Simulation summary

Crystal, System, Theory, Remark, Harmonic wavenumber [cm-1], Harmonic wavenumber with D in place of H [cm-1]
α-cristobalite SiO2(101) surface with 4.9 single silanol groups per nm², "band of the O-H stretch of weakly hydrogen-bonded OH bonded to Hf and Si (one mode per cell) at the reacting site after the step O-HfBr3* + H2S → O-HfBr2(SH)* + HBr (earlier: HfBr4 binds at O-H and loses Br as HBr), 1.6 nm² per periodic cell", r2SCAN+rVV10, such values missed their lab check in r2SCAN+rVV10; the product may have lower forms, 3592, 2615